First-principles data

Task: estimate the HSE06 ΔSCF on r2SCAN+rVV10 geometries result for an O atom (in C6H18HfN3O3; bonded to 2 O) of the adsorbed product of the step O-Hf(NMe2)3* + O3 → O-Hf(NMe2)2(NMeCH2-OOOH)* (earlier: Hf(NMe2)4 binds at O-H and loses NMe2 as HNMe2) on hydroxylated monoclinic HfO2(-111), with 2.3 terminal OH and 2.3 bridging OH per nm² (coverage 0.76 per nm²) (remark: not checked against measurements; the product may have lower forms; less sure, as electrons probably drifted into a level that the hole pulls down).
Answer: core-level O 1s binding-energy shift (relative to O bonded to 2 O in gaseous O3) -7.82 eV

Q: What does r2SCAN ΔSCF on HSE06 geometries give for an O atom (bonded to 1 Si at 1.62 Å and 2 Hf at 2.18 to 2.21 Å; 0.6 Å into the amorphous SiO2 from the interface) in a stack of amorphous SiO₂ capped with amorphous HfO₂ (remark: atoms' shifts narrowly missed their lab check; one small model of the interface; includes this model's interface dipole)?
A: The O 1s core-level shift with respect to the mean binding energy in the a-HfO₂ interior is 0.80 eV.

Task: estimate the HSE06 ΔSCF on r2SCAN+rVV10 geometries result for an O atom (in C3H7AlO; bonded to C and Al; accepting an H bond from O) of the adsorbed product of the step O-H* + O-AlMe(OiPr)* → (O)2Al(OiPr)* + CH4 (earlier: AlMe2(OiPr) monomer binds at O-H and loses Me as CH4) on a-SiO₂ functionalized with OH at 4.1 groups/nm² (coverage 0.69 per nm²) (remark: not checked against measurements; one small patch, and a learned potential made the glass; the surface is metastable, as it has a lower form; the product may have lower forms).
Answer: ΔBE(O 1s) vs. O bonded to C and Al in AlMe2(OiPr)(g) 0.73 eV

Task: estimate the LAK ΔSCF on r2SCAN geometries result for an O atom (of a hydroxyl; neighbours Ga at 2.05 Å (which has 5 O), Ga at 2.20 Å (4 O), In at 2.40 Å (7 O); H at 0.984 Å; 0.98 Å from the defect) at interstitial H (charge -1; as a hydroxyl; nearest metals Ga at 2.5 Å, Ga at 2.6 Å, Ga at 2.6 Å, Ga at 2.6 Å and In at 2.6 Å) in amorphous In-Ga-Zn oxide (In:Ga:Zn = 1:2:1) (remark: a learned potential made the glass; metals trap two of the electrons, and in HSE06 such forms are almost never as stable as charge +1; without the cell's charged background, about 0.2 eV higher per unit of positive charge).
Answer: O 1s BE shift vs. mean O BE of the defect-free film 0.34 eV

Q: What does PBEsol ΔSCF on HSE06 geometries give for an O atom (bonded to 2 Hf at 2.00 to 2.07 Å and 1 La at 2.46 Å; 0.2 Å into the amorphous HfO2 from the SiO2/HfO2 interface nearest the channel's lower face) in a stack of La-doped HfO₂/SiO₂ gate stack on Si(001) (remark: atoms' shifts narrowly missed their lab check; one small model of the interface; includes this model's interface dipole)?
A: The O 1s photoelectron peak shift in binding energy, zeroed at the mean line within the amorphous SiO₂ film on the channel's upper side is -2.15 eV, the ΔE_init(O 1s) relative to the mean binding energy inside the a-SiO₂ on the channel's upper face is -0.86 eV and the O 1s CLS, final-state part (ref. mean line inside a-SiO₂ on top channel face) is -1.29 eV.

Task: estimate the HSE06 ΔSCF on r2SCAN geometries result for a hydroxyl's O at interstitial H (charge +1) in a-InGaZnO₄ model prepared by cooling at 3 K/ps (remark: a learned potential made the glass; without the cell's charged background, about 0.2 eV higher per unit of positive charge; some sites include a lasting rearrangement of the glass).
Answer: avg. ΔBE(O 1s) (26 sites, vs. mean O BE of the defect-free film) 1.28 eV, ΔBE(O 1s) relative to the O mean in the defect-free film (min of 26 sites) 0.75 eV, O 1s BE shift vs. the defect-free film's O mean (highest of 26 sites) 1.85 eV, ΔEB(O 1s) averaged over the 4 sites with a first coordination shell of 2 In and 1 Zn, measured from the mean O value in the film without defects 1.55 eV, ΔEB(O 1s) averaged over the 3 sites with a first coordination shell of 1 In and 1 Ga, measured from the mean O value in the film without defects 1.18 eV and mean shift in O 1s core-electron binding energy (ΔCEBE) across the 3 sites whose first coordination shell is 1 In, 1 Ga and 1 Zn, measured from the O average in the defect-free film 1.15 eV

Q: What does HSE06 ΔSCF on r2SCAN geometries give for an O atom (of a hydroxyl; neighbours Ga at 1.99 Å (which has 4 O), Zn at 2.03 Å (4 O), Zn at 2.15 Å (4 O); H at 0.969 Å; 0.97 Å from the defect) at interstitial H (charge +1; as a hydroxyl; nearest metals Ga at 2.4 Å, Zn at 2.4 Å, Zn at 2.6 Å, Ga at 3.2 Å and Zn at 3.4 Å) in a-In–Ga–Zn–O with cation ratio In:Ga:Zn = 1:3:6 (remark: a learned potential made the glass; without the cell's charged background, about 0.2 eV higher per unit of positive charge)?
A: The O 1s BE shift vs. mean O BE of the defect-free film is 2.07 eV.

Q: What does RPBE ΔSCF on r2SCAN+rVV10 geometries give for an O atom (in OH; bonded to H, and to Ir of the surface) of reacted EtCOOH (split into C3H5O (on Ir and O) and OH (on Ir)) on p(2×2)-O/Ir(111) (0.25 ML, fcc hollow) (coverage 0.98 per nm²) (remark: not checked against measurements; other products may be lower)?
A: The core-level O 1s binding-energy shift (relative to O bonded to H and C in gaseous EtCOOH, after adding the adsorbate-free surface's work function) is -4.71 eV.

Q: What does PBEsol ΔSCF on r2SCAN geometries give for the complex formed by an O vacancy defect and an O vacancy defect in bixbyite diindium trioxide [Ia3̄] (charge +2, atom: O with 4 In at 2.14 to 2.24 Å, 2.7 Å from the defect) (remark: such values missed their lab check)?
A: The O 1s core-electron binding energy shift (ΔCEBE) relative to the pristine lattice is 0.92 eV.

Task: estimate the r2SCAN ΔSCF result for an O atom (of a hydroxyl; neighbours Zn at 1.98 Å (which has 4 O), In at 2.19 Å (5 O), In at 2.53 Å (6 O); H at 0.970 Å; 0.97 Å from the defect) at interstitial H (charge +1; as a hydroxyl; nearest metals Zn at 2.3 Å, In at 2.6 Å, In at 2.8 Å, Ga at 2.8 Å and Zn at 3.3 Å) in amorphous In-Ga-Zn oxide (In:Ga:Zn = 1:1:2) (remark: a learned potential made the glass; without the cell's charged background, about 0.2 eV higher per unit of positive charge).
Answer: O 1s BE shift vs. mean O BE of the defect-free film 1.92 eV

Task: estimate the LAK ΔSCF on r2SCAN geometries result for an O atom (neighbours Ga at 1.90 Å (which has 4 O), In at 2.23 Å (5 O), In at 2.26 Å (6 O), In at 2.28 Å (6 O); 3.59 Å from the defect) at an O vacancy holding one H (charge -1; as H on metal; the missing O was bonded to 1 In and 2 Ga; nearest metals Zn at 1.7 Å, In at 1.8 Å, In at 2.3 Å, In at 2.4 Å and Ga at 3.5 Å) in a-In–Ga–Zn–O with cation ratio In:Ga:Zn = 4:1:1 (remark: not checked against measurements; a learned potential made the glass; metals trap two of the electrons, and in HSE06 such forms are almost never as stable as charge +1; without the cell's charged background, about 0.2 eV higher per unit of positive charge).
Answer: O 1s BE shift vs. mean O BE of the defect-free film -0.25 eV

Task: estimate the LAK ΔSCF on r2SCAN geometries result for an O atom (neighbours Zn at 2.05 Å (which has 4 O), In at 2.14 Å (5 O), In at 2.17 Å (6 O), In at 2.27 Å (5 O); 2.54 Å from the defect) at an O vacancy (charge 0; the missing O was bonded to 3 In and 1 Zn; nearest metals In at 1.7 Å, In at 2.1 Å, Zn at 2.4 Å, In at 2.7 Å and Zn at 3.1 Å) in a-In–Ga–Zn–O with cation ratio In:Ga:Zn = 4:2:3 (remark: not checked against measurements; a learned potential made the glass; it may ionize in a larger cell).
Answer: O 1s BE shift vs. mean O BE of the defect-free film -0.42 eV

Task: estimate the LAK ΔSCF on r2SCAN geometries result for the O atom (of those within 4 Å) whose 1s level changes most at an O vacancy holding one H (charge +1) in amorphous In-Ga-Zn oxide (In:Ga:Zn = 3:2:1) (remark: not checked against measurements; a learned potential made the glass; without the cell's charged background, about 0.2 eV higher per unit of positive charge; some sites include a lasting rearrangement of the glass).
Answer: avg. ΔBE(O 1s) (6 sites, vs. mean O BE of the defect-free film) 0.77 eV, ΔBE(O 1s) relative to the O mean in the defect-free film (min of 6 sites) -0.17 eV and O 1s BE shift vs. the defect-free film's O mean (highest of 6 sites) 1.57 eV

Task: estimate the PBEsol ΔSCF on HSE06 geometries result for an O atom (bonded to 2 Si at 1.61 Å with an angle of 144°; 4.6 Å from the defect's centre; 4.7 Å into the amorphous SiO2 from the interface) at an O vacancy (charge 0; 4.0 Å into the amorphous SiO2 from the interface) in a stack of SiO2 on 4H-SiC(11-20) (remark: atoms' shifts narrowly missed their lab check; one small model of the interface).
Answer: O 1s core-level shift relative to the same atom in the defect-free structure -0.02 eV, initial-state component of the O 1s CLS vs. the same atom in the defect-free cell -0.01 eV and core-hole screening contribution to the O 1s shift with respect to the same atom in the absence of the defect -0.01 eV

Q: What does PBEsol ΔSCF on r2SCAN geometries give for the complex formed by H at an interstitial site and H at an interstitial site in corundum (aluminum(III) oxide) (charge +2, atom: O with 1 H at 0.99 Å and 3 Al at 1.90 to 2.03 Å, 1.0 Å from the defect) (remark: such values missed their lab check)?
A: The O 1s core-electron binding energy shift (ΔCEBE) relative to the pristine lattice is 2.33 eV.

Task: estimate the HSE06 ΔSCF on r2SCAN geometries result for an O atom (neighbours In at 2.07 Å (which has 5 O), In at 2.07 Å (5 O), In at 2.12 Å (5 O); 2.74 Å from the defect) at an O vacancy (charge +2; the missing O was bonded to 1 In, 1 Ga and 1 Zn; nearest metals Zn at 2.4 Å, Ga at 2.7 Å, In at 2.8 Å, Zn at 3.2 Å and Zn at 3.3 Å) in a-In–Ga–Zn–O with cation ratio In:Ga:Zn = 5:1:6 (remark: not checked against measurements; a learned potential made the glass; without the cell's charged background, about 0.2 eV higher per unit of positive charge).
Answer: O 1s BE shift vs. mean O BE of the defect-free film -0.04 eV